Task: estimate the ωB97X result for orthorhombic SrCaCl4 (strontium calcium chloride) (Cmmm).
Answer: computed band gap Eg 11.25 eV